GGA-PBEsol gives a substitutional Ni impurity at the Co site (site 8 of 8) in Co₄Cu₃ (P3m1) (4.17% Ni doping) an a-axis lattice constant of 2.471 Å, a cell length c of 28.57 Å, an average bond length at the dopant site (12 nearest neighbors) of 2.470 Å and a ΔV_atom/V_atom of 0.072 %. DFT-LDA predicts that CaPt3O4 (Pm-3n) has a density of states N(E) averaged over approximately E_F ± 0.4 eV of 0.213 states/eV per atom.